Au3TiMg2 (110) surface (P4/mmm, tetragonal), 6.7 Å thin film | DFT-HSE06 | computed energy gap 0.00 eV
Sr2GeF8 (C2/m) | DFT-HSE06 | computed energy gap 7.68 eV
Ti3B3N (001) surface (Cmcm, orthorhombic), 4.5 Å thin film | HISS | computed energy gap 0.00 eV
AgScSe2 (P-421m, tetragonal) | DFT-HSE06 | computed energy gap 1.40 eV